Computed values

We ran r2SCAN on Hf3VO8 (Cm) and found that its maximum spin magnetic moment on a single atom is 1.023 μB.